First-principles data

Within DD-PBE0 on HSE06 geometries, Ru in an interstitial position in α-Al$_{2}$O$_{3}$ [R$\bar{3}$c] (charge 0, spin 1, about S6 symmetry, nucleus: Al with 6 O at 1.85 to 2.01 Å, 2.81 Å from the atom with the most spin, mean of 6 alike) (remark: the ground state is unsure; the isotropic part lacks core polarization) is found to have an isotropic hyperfine parameter a for ²⁷Al of -1.84 MHz and a ²⁷Al anisotropic hyperfine constant b (A∥ = a + 2b) of 0.71 MHz.